First-principles data

- orthorhombic Ti6Co5Ir [No. 71]: r²SCAN+rVV10 theoretical band gap 0.0 eV
- trigonal Ba2I3Br [No. 164]: DFT (LDA) hole mass (harmonic mean over directions) 0.613 m_e
- orthorhombic GaAl2PAs2 [No. 44], -1% biaxial strain in the (100) plane: DFT (r2SCAN) volume 22 Å³/atom
- orthorhombic Mn5In [No. 65]: MACE-MPA-0 (machine-learned potential) bulk modulus 127 GPa
- monoclinic PdFe8Pt3 [No. 10]: PET-OMat-S (machine-learned potential) volume 13 Å³/atom
- orthorhombic Ti5Co6Cu [No. 71], +3% uniaxial strain along [001], other dimensions held: DFT (PBEsol) theoretical band gap 0.0 eV
- orthorhombic NbWTa2Te8 [No. 25]: r²SCAN+rVV10 formation energy -0.3 eV/atom
- tetragonal Mo8Ni [No. 139]: DFT (r2SCAN) density of states within about 0.2 eV of the Fermi level 0.979 states/eV per atom